Simulation summary

the reaction Ru(CH3C(CH2)CC(CH2)CH3)* → Ru* + CH3C(CH2)CC(CH2)CH3* on Ru(10-11) by r²SCAN+rVV10//rev-vdW-DF2 (remark: this method puts whole depositions too far uphill) -> energy change of the surface reaction, each species adsorbed on its own -0.23 eV